Simulation summary

LC-ωPBE-D3(BJ)/SMD//B3LYP-D4 run on the aqueous cleavage of the Si-H bond of Si(SiH3)3-H (a cluster model of silicon) by water (helped by HF), 3 further explicit waters, etchant at 1 mol/L, associative path (remark: this method missed its lab check; in ωB97M-V/SMD it lies below a neighboring minimum, so is no barrier from that side) finished: ΔG(TS2, Si–H cleavage + H transfer) vs. separated reactants at 25 °C = 126.8 kJ/mol
ωB97M-V/C-PCM//B3LYP-D4 run on the aqueous cleavage of the Sn-O bond of Sn(OH)3-OSn(OH)3 (a cluster model of SnO2) by H3PO4, 3 further explicit waters, etchant at 1 mol/L, a path on which the metal first binds the new group (remark: this method missed its lab check; in ωB97M-V/SMD it lies below a neighboring minimum, so is no barrier from that side; includes the metal's uptake of water; the metal may hold too few waters; forms with a further bridge, which can be much lower, were left out) finished: Gibbs free energy change from the isolated reactants to the second transition state (involving 2 H transfers) at 25 °C = -40.6 kJ/mol, free energy of the third transition state (Sn-O bond breaking) with respect to the isolated reactants at 25 °C = -49.6 kJ/mol
LC-ωPBE-D3(BJ)/SMD//B3LYP-D4 run on Si–O bond cleavage in Si(OH)₃-OSi(OSiH₃)₃ (a cluster model of SiO₂) by HF in aqueous solution, 3 further explicit waters, etchant at 1 mol/L, associative path (remark: this method missed its lab check; in ωB97M-V/SMD it lies below a neighboring minimum, so is no barrier from that side) finished: ΔG‡(TS2, H transfer) measured from the separated reactants at 25 °C = 24.5 kJ/mol
ωB97M-V/C-PCM//B3LYP-D4 run on acid hydrolysis of the Si–N bond in the silicon nitride cluster model Si(NHSiH₃)₂(NH₂)-NHSiH₃ by H₃O⁺ in aqueous solution, 3 further explicit waters, etchant at 1 mol/L, associative path (remark: this method missed its lab check; in ωB97M-V/SMD it lies below a neighboring minimum, so is no barrier from that side) finished: ΔG‡(TS2, H transfer) measured from the separated reactants at 25 °C = 14.6 kJ/mol
PBE0-D3(BJ)/SMD//B3LYP-D4 run on aqueous cleavage of the Si-O bond of SiF3-OB(OH)3⁻ (a cluster model of borosilicate glass) by water, 3 further explicit waters, in pure water, associative path (remark: this method missed its lab check; in ωB97M-V/SMD it lies below a neighboring minimum, so is no barrier from that side) finished: ΔG‡(TS2, H transfer) measured from the separated reactants at 25 °C = 12.5 kJ/mol
DLPNO-CCSD(T)/CBS//B3LYP-D4 plus ωB97M-V/SMD solvation run on the aqueous cleavage of the Si-N bond of Si(OH)3-NH2 (a cluster model of silicon nitride) by F⁻, no further explicit waters, etchant at 1 mol/L, associative path (remark: this method missed its lab check; in ωB97M-V/SMD it lies below a neighboring minimum, so is no barrier from that side; with so few waters the separated reactants lie too high, so the etchant seems too reactive) finished: ΔG of TS2 vs. separated reactants (Si–N cleavage, 25 °C) = -28.0 kJ/mol
ωB97M-V/C-PCM//B3LYP-D4 run on aqueous cleavage of the Si-O bond of Si(OH)2-O in the ring Si(OH)2O(SiH2O)2 (a cluster model of strained SiO2) by water, 3 further explicit waters, in pure water, associative path (remark: this method missed its lab check; in ωB97M-V/SMD it lies below a neighboring minimum, so is no barrier from that side) finished: Gibbs free energy change from the isolated reactants to the second transition state (involving 2 H transfers) at 25 °C = 88.5 kJ/mol, relative Gibbs energy of TS3 (Si-O scission and H transfer, 25 °C, separated reactants = 0) = 83.5 kJ/mol
ωB97M-V/SMD//B3LYP-D4 run on aqueous Si(OH)₂F-CH₂SiH₃ + H₃O⁺ acid hydrolysis reaction (Si–C cleavage, cluster model of SiC or SiCO), 3 further explicit waters, etchant at 1 mol/L, direct path with no adduct (remark: this method missed its lab check; no saddle was found, so a constrained structure stands in for it; probably too high, as the hydronium must stay beside the bond) finished: Gibbs energy of the second transition state relative to the separated reactants (Si-O forms, Si-C breaks and H transfer, 25 °C) = 170.5 kJ/mol
ωB97M-V/SMD//B3LYP-D4 run on HF-mediated Si–N bond breaking with H₃O⁺ participation in the Si(OH)₃-NHSiF₃ cluster model of SiN_x in aqueous media, 3 further explicit waters, etchant at 1 mol/L, its parts already together, associative path (remark: this method missed its lab check; in ωB97M-V/SMD it lies below a neighboring minimum, so is no barrier from that side) finished: ΔG‡(TS2, H transfer) measured from the separated reactants at 25 °C = 30.8 kJ/mol
r2SCAN-D4/SMD//B3LYP-D4 run on Si–N bond cleavage by HF₂⁻ at Si(NH₂)₂-NH in the Si(NH₂)₂NH(SiH₂NH) ring (silicon nitride cluster model) in aqueous solution, 3 further explicit waters, etchant at 1 mol/L, associative path (remark: this method missed its lab check; in ωB97M-V/SMD it lies below a neighboring minimum, so is no barrier from that side) finished: ΔG of TS2 vs. separated reactants (Si–N cleavage, 25 °C) = -50.2 kJ/mol
ωB97M-V/SMD//B3LYP-D4 run on H₃PO₄-promoted Si–N hydrolysis of the silicon nitride model cluster SiF₃-N(SiH₃)₂ in water, 3 further explicit waters, etchant at 1 mol/L, associative path (remark: this method missed its lab check; in ωB97M-V/SMD it lies below a neighboring minimum, so is no barrier from that side) finished: Gibbs free energy change from the isolated reactants to the second transition state (involving 2 H transfers) at 25 °C = 26.8 kJ/mol
ωB97M-V/C-PCM//B3LYP-D4 run on hydrolytic cleavage of the gallium–arsenic bond of the GaAs model compound GaCl₂(H₂O)-AsH₂ by H₃O⁺ in aqueous acid, 3 further explicit waters, etchant at 1 mol/L, hydrolysis (remark: this method missed its lab check; in ωB97M-V/SMD it lies below a neighboring minimum, so is no barrier from that side; includes the metal's uptake of water; the metal may hold too few waters) finished: ΔG of TS2 vs. separated reactants (Ga–As cleavage, 25 °C) = 31.8 kJ/mol
ωB97M-V/SMD//B3LYP-D4 run on the aqueous cleavage of the Si-C bond of Si(OSiH3)(OH)2-CH3 (a cluster model of a low-k organosilicate) by acid hydrolysis with H3O⁺, 3 further explicit waters, etchant at 1 mol/L, dissociative path (remark: this method missed its lab check; no saddle was found, so a constrained structure stands in for it; in ωB97M-V/SMD it lies below a neighboring minimum, so is no barrier from that side; probably too high, as the hydronium must stay beside the bond) finished: Gibbs free energy of TS2 (Si–O bond formation with H transfer) relative to the separated reactants at 25 °C = 155.6 kJ/mol
ωB97M-V/SMD//B3LYP-D4 run on SiH-NH + HF₂⁻ reaction (aq, Si–N cleavage, corner site of the Si₄(NH)₆ cage model of silicon nitride, other corners bearing H), 3 further explicit waters, etchant at 1 mol/L, associative path (remark: this method missed its lab check; in ωB97M-V/SMD it lies below a neighboring minimum, so is no barrier from that side) finished: ΔG of TS2 vs. separated reactants (Si–N cleavage, 25 °C) = -37.4 kJ/mol
ωB97M-V/SMD//B3LYP-D4 run on aqueous cleavage of the Si-O bond of Si(CH2Cl)(OH)2-OSiH3 (a cluster model of a low-k film or a silane's monolayer) by HF, 3 further explicit waters, etchant at 1 mol/L, associative path (remark: this method missed its lab check; in ωB97M-V/SMD it lies below a neighboring minimum, so is no barrier from that side) finished: ΔG‡(TS2, H transfer) measured from the separated reactants at 25 °C = 42.6 kJ/mol, free energy of the third transition state (Si-O bond breaking) with respect to the isolated reactants at 25 °C = 40.1 kJ/mol
ωB97M-V/SMD//B3LYP-D4 run on acid hydrolysis of the Si–N bond in the silicon nitride cluster model Si(NHSiH₃)(OH)₂-NHSiH₃ by H₃O⁺ in aqueous solution, 3 further explicit waters, etchant at 1 mol/L, associative path (remark: this method missed its lab check; in ωB97M-V/SMD it lies below a neighboring minimum, so is no barrier from that side) finished: ΔG‡(TS2, H transfer) measured from the separated reactants at 25 °C = 35.5 kJ/mol, ΔG‡ for H transfer via TS3 measured from the separated reactants at 25 °C = 45.2 kJ/mol
r2SCAN-D4/SMD//B3LYP-D4 run on the aqueous cleavage of the Ge-F bond of [GeF5-F]²⁻ by water (helped by HF), 3 further explicit waters, etchant at 1 mol/L, dissociative path (remark: this method missed its lab check; no saddle was found, so a constrained structure stands in for it; continuum solvation is poor at so high a charge) finished: G_rel(TS2) at 25 °C (Ge–O bond making, isolated reactants = 0) = 76.0 kJ/mol
PBE0-D3(BJ)/SMD//B3LYP-D4 run on the aqueous cleavage of the Si-Ge bond of SiH(GeH3)2-GeH3 (a cluster model of SiGe) by F⁻, 3 further explicit waters, etchant at 1 mol/L, associative path (remark: this method missed its lab check; no saddle was found, so a constrained structure stands in for it) finished: ΔG of TS2 vs. separated reactants (Si–Ge cleavage, 25 °C) = 90.9 kJ/mol
LC-ωPBE-D3(BJ)/SMD//B3LYP-D4 run on cleavage of the Si–O bond in the Ga silicate model cluster Si(OH)₃-OGa(OH)₂(H₂O) by aqueous H₃PO₄, 3 further explicit waters, etchant at 1 mol/L, associative path (remark: this method missed its lab check; in ωB97M-V/SMD it lies below a neighboring minimum, so is no barrier from that side; includes the metal's uptake of water; the metal may hold too few waters; forms with a further bridge, which can be much lower, were left out) finished: ΔG of TS2 vs. separated reactants (Si–O cleavage, 25 °C) = 30.6 kJ/mol
r2SCAN-D4/SMD//B3LYP-D4 run on aqueous HO₂⁻ etch step that breaks the Si-O bond of the SiO₂ model cluster SiF₃-OSi(OH)₃ but not the etchant's O-O bond, 3 further explicit waters, etchant at 1 mol/L, associative path (remark: this method missed its lab check; in ωB97M-V/SMD it lies below a neighboring minimum, so is no barrier from that side) finished: ΔG‡(TS2, H transfer) measured from the separated reactants at 25 °C = -34.4 kJ/mol
ωB97M-V/SMD//B3LYP-D4 run on Si–O bond-breaking reaction of the SiO₂ model cluster Si(OSiH₃)₂(OH)-OSiH₃ with HF and HCl in water, 3 further explicit waters, etchant at 1 mol/L, its parts already together, associative path (remark: this method missed its lab check; in ωB97M-V/SMD it lies below a neighboring minimum, so is no barrier from that side) finished: ΔG‡(TS2, H transfer) measured from the separated reactants at 25 °C = 41.7 kJ/mol
LC-ωPBE-D3(BJ)/SMD//B3LYP-D4 run on aqueous cleavage of the Si-O bond of Si(OH)3-OH by HF with H3PO4, 3 further explicit waters, etchant at 1 mol/L, its parts already together, associative path (remark: this method missed its lab check; in ωB97M-V/SMD it lies below a neighboring minimum, so is no barrier from that side) finished: ΔG‡(TS2, H transfer) measured from the separated reactants at 25 °C = 25.9 kJ/mol
ωB97M-V/C-PCM//B3LYP-D4 run on fluorinated SiO₂ Si-F scission by H2O with H₃PO₄ as the assisting species (Si(OSiH₃)₃-F cluster, aq.), 3 further explicit waters, etchant at 1 mol/L, associative path (remark: this method missed its lab check; in ωB97M-V/SMD it lies below a neighboring minimum, so is no barrier from that side) finished: ΔG‡(TS2, H transfer) measured from the separated reactants at 25 °C = 56.7 kJ/mol
ωB97M-V/SMD//B3LYP-D4 run on OH⁻-mediated Si–Ge bond scission in the SiGe model cluster SiH₂(OH)-GeH₃ in water, 3 further explicit waters, etchant at 1 mol/L, associative path (remark: this method missed its lab check; in ωB97M-V/SMD it lies below a neighboring minimum, so is no barrier from that side) finished: ΔG of TS2 vs. separated reactants (Si–Ge cleavage, 25 °C) = -0.8 kJ/mol